We ran TM on In3TePS [P3m1] and found that its calculated electronic band gap is 0.00 eV.
When CdInKMgS₂Se₂ [C2, No. 5] is calculated with r2SCAN, the calculated electronic band gap is 1.97 eV.
When Hg₂S₃Se₃Zn₄ [P3m1, No. 156] is calculated with evGW0@PBEsol, the calculated electronic band gap is 1.29 eV.
We ran B1WC on O₄PtSr₂ [Cmmm, No. 65] and found that its calculated electronic band gap is 2.43 eV.